formula & case & theory & remark & fraction of the CBM state localized on layer 1 from the bottom [%] & fraction of the CBM state localized on layer 2 from the bottom [%] & fraction of the CBM state localized on layer 3 from the bottom [%] & fraction of the CBM state localized on layer 4 from the bottom [%] \\
\hline
a 4-layer stack of MoS2 in AbA BcB AbA BcB stacking & sites lettered from the bottom, anions in capitals & HSE06 on r²SCAN+rVV10 geometries & not checked against measurements & 0.00 & 0.00 & 100 & 0.00 \\
4-layer stack of H-MoTe2 in AbA CaC AbA BaB stacking & stacking sequence read from the bottom up, capital letters denote anions & rev-vdW-DF2 with spin-orbit coupling & not checked against measurements & 13 & 41 & 32 & 14 \\
4-layer WSe2 slab with stacking order AbA-BcB-AbA-BaB & stacking sequence read from the bottom up, capital letters denote anions & HSE06 on r²SCAN+rVV10 geometries & not checked against measurements & 10 & 24 & 43 & 23 \\
4-layer stack of BN in Ab Bc Ca Ac stacking & stacking sequence read from the bottom up, capital letters denote anions & HSE06 on r²SCAN+rVV10 geometries & not checked against measurements & 5 & 23 & 46 & 26 \\
AbA/CaC/BcB/CbC-stacked 4-layer MoSe2 & stacking sequence read from the bottom up, capital letters denote anions & r²SCAN+rVV10 & not checked against measurements & 6 & 24 & 46 & 24 \\
4-layer stack of MoSi2N4 in AbBcBbA BcCaCcB AbBcBbA BcCaCcB stacking & stacking sequence read from the bottom up, capital letters denote anions & r²SCAN+rVV10 & not checked against measurements & 0.00 & 100 & 0.00 & 0.00 \\
4-layer stack of InSe in AbbA BccB AbbA BccB stacking & stacking sequence read from the bottom up, capital letters denote anions & HSE06 on r²SCAN+rVV10 geometries & not checked against measurements & 19 & 32 & 30 & 19 \\